Calculated properties

Q: What does r2SCAN give for sodium barium arsenide (Na4BaAs2) (R-3m) (+2% biaxial strain in the (10-10) plane)?
A: The volume is 27.7 Å³ per atom.